{"compound": "a shorted capacitor of wurtzite Zn0.67Mg0.33O (0001) between Au(111) electrodes", "system": "8 cation planes thick, ordered alloy with zigzag chains of the rarer cation, fcc Au strained to fit the film, abrupt single-domain model, at the interface that the polarization points away from", "method": "r2SCAN+rVV10", "remark": "not checked against measurements; an electrode reconstructed", "area-normalised count of contacts from film oxygen to electrode gold [per nm²]": 7.3, "d_min(O_film–Au_electrode) [Å]": 2.34, "average O(film)–Au(electrode) contact distance [Å]": 2.35, "area-normalised count of contacts from film zinc to electrode gold [per nm²]": 3.7, "d_min(Zn_film–Au_electrode) [Å]": 2.86, "average Zn(film)–Au(electrode) contact distance [Å]": 2.86}